* NiAl (space group Pm-3m, cubic), interstitial N (N(i)) diffusion, P_N2 = 1 bar, hypothetical dilute solution with compound formation suppressed: RPBE + harmonic transition-state theory on rescaled r2SCAN geometries and vibrations (remark: not checked against measurements) log10 P (permeability in atoms/m/s, T = 100 °C) -11.6, log10 P (permeability in atoms/m/s, T = 400 °C) 1.6, log10 P (permeability in atoms/m/s, T = 800 °C) 7.8
* Co (space group P63/mmc), B migration by the interstitial mechanism, ferromagnetic, in the fastest direction, within the (001) plane, under 1 bar each of B2H6 and H2, as if the solution stayed dilute and no compound formed: PBEsol + harmonic transition-state theory on rescaled RPBE geometries and vibrations (remark: the same calculation in RPBE missed its lab check on diffusivities; beyond the dilute limit, so only a formal value) log10 P (permeability in atoms/m/s, T = 100 °C) 8.1, log10 P (permeability in atoms/m/s, T = 400 °C) 17.1, log10 P (permeability in atoms/m/s, T = 800 °C) 21.3
* Al (space group Fm-3m, cubic), interstitial O (O(i)) diffusion, H2O and H2 partial pressures of 1 bar each, dilute-solution approximation, compound formation neglected: RPBE + harmonic transition-state theory on rescaled r2SCAN geometries and vibrations (remark: the same calculation in r2SCAN missed its lab check on diffusivities; beyond the dilute limit, so only a formal value) log10 P (permeability in atoms/m/s, T = 100 °C) 17.0, log10 P (permeability in atoms/m/s, T = 400 °C) 18.8, log10 P (permeability in atoms/m/s, T = 800 °C) 19.8
* RhAl (space group Pm-3m, cubic), interstitial Cl (Cl(i)) diffusion, P_Cl2 = 1 bar, hypothetical dilute solution with compound formation suppressed: r2SCAN + harmonic transition-state theory (remark: not checked against measurements; the small cell strains the interstitial, raising its energy; the small cell strains the saddle, raising its energy) log10 P (permeability in atoms/m/s, T = 100 °C) -85.6, log10 P (permeability in atoms/m/s, T = 400 °C) -39.5, log10 P (permeability in atoms/m/s, T = 800 °C) -18.1
* Ti (space group P63/mmc, hexagonal), interstitial N (N(i)) diffusion, parallel to [001], where diffusion is fastest, NH3 and H2 partial pressures of 1 bar each, dilute-solution approximation, ignoring compound formation: PBEsol + harmonic transition-state theory on rescaled r2SCAN geometries and vibrations (remark: the same calculation in r2SCAN missed its lab check on diffusivities; beyond the dilute limit, so only a formal value) log10 P (permeability in atoms/m/s, T = 100 °C) 36.1, log10 P (permeability in atoms/m/s, T = 400 °C) 30.7, log10 P (permeability in atoms/m/s, T = 800 °C) 28.5
* W (space group Im-3m), I migration by the interstitial mechanism, under 1 bar of I2, as if the solution stayed dilute and no compound formed: PBEsol + harmonic transition-state theory on rescaled r2SCAN geometries and vibrations (remark: not checked against measurements; the small cell strains the interstitial, raising its energy; the small cell strains the saddle, raising its energy) log10 P (permeability in atoms/m/s, T = 100 °C) -174.9, log10 P (permeability in atoms/m/s, T = 400 °C) -89.4, log10 P (permeability in atoms/m/s, T = 800 °C) -49.7
* RuAl (space group Pm-3m, cubic), interstitial Ar (Ar(i)) diffusion, in a 1 bar argon atmosphere, treated as a dilute solid solution with no compound phases: r2SCAN+rVV10 + harmonic transition-state theory on rescaled r2SCAN geometries and vibrations (remark: not checked against measurements; the small cell strains the interstitial, raising its energy; the small cell strains the saddle, raising its energy; the barrier differs much at the rougher settings that chose the path; rough, as the barrier is comparable to kT) log10 P (permeability in atoms/m/s, T = 100 °C) -142.4, log10 P (permeability in atoms/m/s, T = 400 °C) -72.1, log10 P (permeability in atoms/m/s, T = 800 °C) -39.4
* Rh (space group Fm-3m, cubic), interstitial O (O(i)) diffusion, H2O and H2 partial pressures of 1 bar each, dilute-solution approximation, compound formation neglected: PBEsol + harmonic transition-state theory on rescaled r2SCAN geometries and vibrations (remark: the same calculation in r2SCAN missed its lab check on diffusivities) log10 P (permeability in atoms/m/s, T = 100 °C) -51.9, log10 P (permeability in atoms/m/s, T = 400 °C) -19.6, log10 P (permeability in atoms/m/s, T = 800 °C) -4.5
* TaN (space group P-62m, hexagonal), interstitial O (O(i)) diffusion, kick-out path with O replacing lattice N, fastest axis [001], H2O and H2 partial pressures of 1 bar each, dilute limit, compound formation neglected: r2SCAN+rVV10 + harmonic transition-state theory on rescaled r2SCAN geometries and vibrations (remark: not checked against measurements; a lower path may have been missed; beyond the dilute limit, so only a formal value) log10 P (permeability in atoms/m/s, T = 100 °C) -44.8, log10 P (permeability in atoms/m/s, T = 400 °C) -15.5, log10 P (permeability in atoms/m/s, T = 800 °C) -1.8
* Ni (space group Fm-3m, cubic), interstitial F (F(i)) diffusion, FM, p(F2) = 1 bar, dilute-solution approximation, compound formation neglected: PBEsol + harmonic transition-state theory on rescaled RPBE geometries and vibrations (remark: not checked against measurements) log10 P (permeability in atoms/m/s, T = 100 °C) -13.5, log10 P (permeability in atoms/m/s, T = 400 °C) 0.7, log10 P (permeability in atoms/m/s, T = 800 °C) 7.3
* WN (space group Pm-3m, cubic), interstitial F (F(i)) diffusion, at rest F takes a site of N and pushes that atom out, under 1 bar each of HF and H2, as if the solution stayed dilute and no compound formed: r2SCAN + harmonic transition-state theory (remark: not checked against measurements; the lowest interstitial has a host atom off its site, which may take a high barrier to reach; in the undisturbed crystal it would dissolve less, bind to vacancies much more strongly and perhaps move faster; a lower path may have been missed; reaching this path from the most stable site may cost more) log10 P (permeability in atoms/m/s, T = 100 °C) -67.2, log10 P (permeability in atoms/m/s, T = 400 °C) -29.5, log10 P (permeability in atoms/m/s, T = 800 °C) -11.9
* TiAl (space group P4/mmm), F migration by the interstitial mechanism, in the fastest direction, along [001], under 1 bar of F2, as if the solution stayed dilute and no compound formed: r2SCAN+rVV10 + harmonic transition-state theory on rescaled r2SCAN geometries and vibrations (remark: not checked against measurements; run without spin, though r2SCAN would give the crystal moments; beyond the dilute limit, so only a formal value) log10 P (permeability in atoms/m/s, T = 100 °C) 37.5, log10 P (permeability in atoms/m/s, T = 400 °C) 29.1, log10 P (permeability in atoms/m/s, T = 800 °C) 25.2
* TiN (space group Fm-3m), S migration by the interstitial mechanism, at rest S takes a site of N and pushes that atom out, under 1 bar each of H2S and H2, as if the solution stayed dilute and no compound formed: r2SCAN + harmonic transition-state theory (remark: not checked against measurements; the small cell strains the interstitial, raising its energy; the small cell strains the saddle, raising its energy) log10 P (permeability in atoms/m/s, T = 100 °C) -121.5, log10 P (permeability in atoms/m/s, T = 400 °C) -58.4, log10 P (permeability in atoms/m/s, T = 800 °C) -29.0
* Ni3Si (space group Pm-3m), C migration by the interstitial mechanism, under 1 bar each of CH4 and H2, as if the solution stayed dilute and no compound formed: r2SCAN + harmonic transition-state theory (remark: not checked against measurements) log10 P (permeability in atoms/m/s, T = 100 °C) -34.1, log10 P (permeability in atoms/m/s, T = 400 °C) -6.3, log10 P (permeability in atoms/m/s, T = 800 °C) 6.9
* Ni2Al3 (space group P-3m1, trigonal), interstitial H (H(i)) diffusion, tunneling neglected, fastest direction, almost isotropic, at 1 bar H2, assuming a dilute solution and no compound formation: RPBE + harmonic transition-state theory on rescaled r2SCAN geometries and vibrations (remark: not checked against measurements) log10 P (permeability in atoms/m/s, T = 100 °C) 4.9, log10 P (permeability in atoms/m/s, T = 400 °C) 11.4, log10 P (permeability in atoms/m/s, T = 800 °C) 14.5
* PtAl2 (space group Fm-3m, cubic), interstitial F (F(i)) diffusion, HF and H2 partial pressures of 1 bar each, dilute-solution approximation, compound formation neglected: r2SCAN + harmonic transition-state theory (remark: not checked against measurements; a lower, broken-up form of the interstitial isn't counted; one hop wasn't confirmed by a DFT saddle, so a barrier may be higher; in at least one functional the barrier is too small to resolve) log10 P (permeability in atoms/m/s, T = 100 °C) 1.0, log10 P (permeability in atoms/m/s, T = 400 °C) 8.5, log10 P (permeability in atoms/m/s, T = 800 °C) 12.1
* TiAl3 (space group I4/mmm, tetragonal), interstitial O (O(i)) diffusion, fastest diffusion direction, nearly isotropic, p(H2O) = p(H2) = 1 bar, assuming a dilute solution and no compound formation: r2SCAN + harmonic transition-state theory (remark: not checked against measurements) log10 P (permeability in atoms/m/s, T = 100 °C) 15.5
* Ni3Al (space group Pm-3m, cubic), interstitial O (O(i)) diffusion, P_O2 = 1 bar, hypothetical dilute solution with compound formation suppressed: r2SCAN + harmonic transition-state theory (remark: not checked against measurements; run without spin, though r2SCAN would give the crystal moments) log10 P (permeability in atoms/m/s, T = 800 °C) 15.6
* Cu (space group Fm-3m, cubic), interstitial Cl (Cl(i)) diffusion, P_Cl2 = 1 bar, hypothetical dilute solution with compound formation suppressed: PBEsol + harmonic transition-state theory on rescaled r2SCAN geometries and vibrations (remark: not checked against measurements; the small cell strains the interstitial, raising its energy; the small cell strains the saddle, raising its energy) log10 P (permeability in atoms/m/s, T = 100 °C) -41.8, log10 P (permeability in atoms/m/s, T = 400 °C) -15.3, log10 P (permeability in atoms/m/s, T = 800 °C) -2.9
* Ta2N (space group P-31m), F migration by the interstitial mechanism, in the fastest direction, within the (001) plane, under 1 bar each of HF and H2, as if the solution stayed dilute and no compound formed: r2SCAN+rVV10 + harmonic transition-state theory on rescaled r2SCAN geometries and vibrations (remark: not checked against measurements; reaching this path from the most stable site may cost more) log10 P (permeability in atoms/m/s, T = 100 °C) -26.1, log10 P (permeability in atoms/m/s, T = 400 °C) -6.8, log10 P (permeability in atoms/m/s, T = 800 °C) 2.2
* IrSi (space group Pnma, orthorhombic), interstitial O (O(i)) diffusion, parallel to [010], where diffusion is fastest, H2O and H2 partial pressures of 1 bar each, dilute-solution approximation, ignoring compound formation: RPBE + harmonic transition-state theory on rescaled r2SCAN geometries and vibrations (remark: not checked against measurements; one hop wasn't confirmed by a DFT saddle, so a barrier may be higher) log10 P (permeability in atoms/m/s, T = 100 °C) -20.3, log10 P (permeability in atoms/m/s, T = 400 °C) -2.4, log10 P (permeability in atoms/m/s, T = 800 °C) 6.0
* Ru (space group P63/mmc, hexagonal), interstitial N (N(i)) diffusion, parallel to [001], where diffusion is fastest, NH3 and H2 partial pressures of 1 bar each, dilute-solution approximation, ignoring compound formation: PBEsol + harmonic transition-state theory on rescaled r2SCAN geometries and vibrations (remark: the same calculation in r2SCAN missed its lab check on diffusivities) log10 P (permeability in atoms/m/s, T = 100 °C) -24.8, log10 P (permeability in atoms/m/s, T = 400 °C) -3.2, log10 P (permeability in atoms/m/s, T = 800 °C) 7.0
* V (space group Im-3m, cubic), interstitial O (O(i)) diffusion, H2O and H2 partial pressures of 1 bar each, dilute-solution approximation, compound formation neglected: RPBE + harmonic transition-state theory on rescaled r2SCAN geometries and vibrations (remark: the same calculation in r2SCAN missed its lab check on diffusivities; run without spin, though r2SCAN would give the crystal moments; beyond the dilute limit, so only a formal value) log10 P (permeability in atoms/m/s, T = 100 °C) 27.4, log10 P (permeability in atoms/m/s, T = 400 °C) 24.3, log10 P (permeability in atoms/m/s, T = 800 °C) 23.0
* Mo (space group Im-3m), S migration by the interstitial mechanism, under 1 bar of S2, as if the solution stayed dilute and no compound formed: r2SCAN+rVV10 + harmonic transition-state theory on rescaled r2SCAN geometries and vibrations (remark: not checked against measurements; the barrier differs much at the rougher settings that chose the path) log10 P (permeability in atoms/m/s, T = 100 °C) -31.4, log10 P (permeability in atoms/m/s, T = 400 °C) -10.0, log10 P (permeability in atoms/m/s, T = 800 °C) 0.0
* Nb (space group Im-3m, cubic), interstitial O (O(i)) diffusion, P_O2 = 1 bar, hypothetical dilute solution with compound formation suppressed: PBEsol + harmonic transition-state theory on rescaled r2SCAN geometries and vibrations (remark: the same calculation in r2SCAN missed its lab check on diffusivities; beyond the dilute limit, so only a formal value) log10 P (permeability in atoms/m/s, T = 100 °C) 56.7, log10 P (permeability in atoms/m/s, T = 400 °C) 39.4, log10 P (permeability in atoms/m/s, T = 800 °C) 31.4
* ZrB2 (space group P6/mmm, hexagonal), interstitial H (H(i)) diffusion, tunnelling ignored, direction of most rapid transport, along the (001) planes, exposed to 1 bar of H2 gas, dilute limit assumed, formation of compounds disregarded: PBEsol + harmonic transition-state theory on rescaled r2SCAN geometries and vibrations (remark: not checked against measurements) log10 P (permeability in atoms/m/s, T = 100 °C) -5.0, log10 P (permeability in atoms/m/s, T = 400 °C) 5.7, log10 P (permeability in atoms/m/s, T = 800 °C) 10.6
* NbN (space group P-6m2), H migration by the interstitial mechanism, no tunneling, in the fastest direction, along [001], under 1 bar of H2, as if the solution stayed dilute and no compound formed: RPBE + harmonic transition-state theory on rescaled r2SCAN geometries and vibrations (remark: not checked against measurements) log10 P (permeability in atoms/m/s, T = 100 °C) -9.9, log10 P (permeability in atoms/m/s, T = 400 °C) 3.3, log10 P (permeability in atoms/m/s, T = 800 °C) 9.5
* Nb2N (space group P-31m, trigonal), interstitial H (H(i)) diffusion, tunnelling ignored, direction of most rapid transport, along the (001) planes, exposed to 1 bar of H2 gas, dilute limit assumed, formation of compounds disregarded: RPBE + harmonic transition-state theory on rescaled r2SCAN geometries and vibrations (remark: not checked against measurements; reaching this path from the most stable site may cost more) log10 P (permeability in atoms/m/s, T = 100 °C) 9.8, log10 P (permeability in atoms/m/s, T = 400 °C) 13.8, log10 P (permeability in atoms/m/s, T = 800 °C) 15.6
* CoAl (space group Pm-3m, cubic), interstitial S (S(i)) diffusion, P_S2 = 1 bar, hypothetical dilute solution with compound formation suppressed: r2SCAN + harmonic transition-state theory (remark: not checked against measurements; run without spin, though r2SCAN would give the crystal moments; the small cell strains the interstitial, raising its energy; the small cell strains the saddle, raising its energy) log10 P (permeability in atoms/m/s, T = 100 °C) -63.9, log10 P (permeability in atoms/m/s, T = 400 °C) -27.6, log10 P (permeability in atoms/m/s, T = 800 °C) -10.8
* WC (space group P-6m2, hexagonal), interstitial O (O(i)) diffusion, ∥ [001] (fastest axis), P_O2 = 1 bar, hypothetical dilute solid solution with no compound formed: PBEsol + harmonic transition-state theory on rescaled r2SCAN geometries and vibrations (remark: not checked against measurements; a lower path may have been missed) log10 P (permeability in atoms/m/s, T = 100 °C) -48.3, log10 P (permeability in atoms/m/s, T = 400 °C) -18.7, log10 P (permeability in atoms/m/s, T = 800 °C) -4.9
* Pd (space group Fm-3m, cubic), interstitial H (H(i)) diffusion, tunneling neglected, 1 bar H2, assuming a dilute solution and no compound formation: r2SCAN+rVV10 + harmonic transition-state theory on rescaled r2SCAN geometries and vibrations (remark: the same calculation in r2SCAN missed its lab check on activation energies; run without spin, though r2SCAN would give the crystal moments; beyond the dilute limit, so only a formal value) log10 P (permeability in atoms/m/s, T = 100 °C) 19.1, log10 P (permeability in atoms/m/s, T = 400 °C) 19.3, log10 P (permeability in atoms/m/s, T = 800 °C) 19.4
* ZrN (space group Fm-3m, cubic), interstitial Cl (Cl(i)) diffusion, at rest Cl takes a site of N and pushes that atom out, under 1 bar of Cl2, as if the solution stayed dilute and no compound formed: r2SCAN + harmonic transition-state theory (remark: not checked against measurements; the small cell strains the interstitial, raising its energy; the small cell strains the saddle, raising its energy) log10 P (permeability in atoms/m/s, T = 100 °C) -99.2, log10 P (permeability in atoms/m/s, T = 400 °C) -47.2, log10 P (permeability in atoms/m/s, T = 800 °C) -23.1